When Sb2SSeI2 (P21/m, no. 11) (under uniaxial strain of -2.4% in the [001] direction) is calculated with PBE+D3(BJ) (remark: doubtful), the direction-averaged hole mass m_h (harmonic mean) is 1.047 m0.
We ran PBEsol on Hf3ZrO8 (P-42m, no. 111) (uniaxial strain ∥ [001]: -3%, transverse dimensions constant) (remark: doubtful: two programs disagree under PBEsol) and found that its direction-averaged hole mass m_h (harmonic mean) is 3.052 m0, its elastic strain energy is 10.99 meV atom⁻¹ and its σ_uniaxial (tensile > 0) is -11.37 GPa.
We ran PBE+D3(BJ) on W2SSe3 (P3m1) and found that its direction-averaged hole mass m_h (harmonic mean) is 0.778 m0.
When Al2O3 (R3m, no. 160) (-3% isotropic strain within the (0001) plane) is calculated with PBEsol, the direction-averaged hole mass m_h (harmonic mean) is 0.780 m0, the elastic strain energy is 32.14 meV atom⁻¹ and the direction-averaged in-plane stress σ_ip (positive for tension) is -19.78 GPa.
We ran PBE on Zn3SSeTe (P3m1, no. 156) (+0.75% isotropic strain within the (0001) plane) and found that its direction-averaged hole mass m_h (harmonic mean) is 0.209 m0, its elastic strain energy is 0.745 meV atom⁻¹ and its direction-averaged in-plane stress σ_ip (positive for tension) is 0.800 GPa.
We ran GLLB-SC on BeZnTe2 (P3m1, no. 156) and found that its direction-averaged hole mass m_h (harmonic mean) is 0.334 m0.
We ran PBEsol on gamma-Zn3P2O8 (uniaxial strain ∥ [010]: +2%, transverse dimensions constant) (remark: doubtful) and found that its direction-averaged hole mass m_h (harmonic mean) is 2.323 m0.
We ran r2SCAN on Al4AsSb3 (P-43m, no. 215) and found that its direction-averaged hole mass m_h (harmonic mean) is 0.208 m0, its Hill shear modulus is 35.01 GPa, its modulus of elasticity (Hill average) is 87.85 GPa, its C11 is 92.34 GPa and its C12 is 43.36 GPa.